[optB88-vdW//r²SCAN+rVV10] bare Ru(0001) surface, reaction RuCp2 → C10H9Ru* + H* (by C-H scission; RuCp2 = bis(cyclopentadienyl)ruthenium) at a full inhibitor layer of aniline (bound by aniline → C6H6N* + ½ H2; 1.9 per nm²), 1.57 nm² cell (remark: not checked against measurements): TS energy relative to separated reactants = -0.29 eV, activation energy from the adsorbed state = 0.68 eV, ΔE‡ shift of the TS level by the inhibitor (inhibited − uninhibited, best site on each) = 1.27 eV, reaction energy to the adsorbed products, relative to the separated reactants = -1.00 eV
[ωB97M-V//r²SCAN+rVV10] amorphous HfO2 with 6.7×10¹⁴ OH/cm², reaction O-H* + Hf(NMe2)4 → O-Hf(NMe2)3* + HNMe2 (Hf(NMe2)4 = tetrakis(dimethylamido)hafnium) at a full inhibitor layer of pivalic acid (bound by tBuCOOH + OH* → C5H9O2* + H2O; 3.3 per nm²), less one molecule per cell,, 1.19 nm² cell (remark: not checked against measurements; one patch of a glass that a learned potential made): TS energy relative to separated reactants = -0.34 eV, activation energy from the adsorbed state = 0.84 eV, ΔE‡ shift of the TS level by the inhibitor (inhibited − uninhibited, best site on each) = 1.79 eV, reaction energy to the adsorbed products, relative to the separated reactants = -0.98 eV, reaction energy including product desorption, relative to the separated reactants = -1.10 eV
[optB88-vdW//r²SCAN+rVV10] bare Cu(111) surface, reaction RuO4 → RuO4* (between the inhibitors) at a full inhibitor layer of 1,2,4-triazole (bound by triazole → C2H2N3* + ½ H2; 5.4 per nm²), 1.48 nm² cell (remark: not checked against measurements; the inhibitors move aside, over an unknown barrier; the top may be a constrained point on the way into the layer): TS energy relative to separated reactants = -0.17 eV, activation energy from the adsorbed state = 0.37 eV
[rev-vdW-DF2//r²SCAN+rVV10] amorphous TiO2 with 4.1×10¹⁴ OH/cm², reaction [C2H5O]* + Ru(tmm)(CO)3 → [C2H5O]Ru(tmm)(CO)2* + CO (Ru(tmm)(CO)3 = tricarbonyl(trimethylenemethane)ruthenium) at a full inhibitor layer of ethanol (bound by EtOH + OH* → C2H5O* + H2O; 4.1 per nm²), 1.46 nm² cell (remark: not checked against measurements; an unconfirmed saddle; one patch of a glass that a learned potential made): TS energy relative to separated reactants = 1.14 eV, activation energy from the adsorbed state = 1.74 eV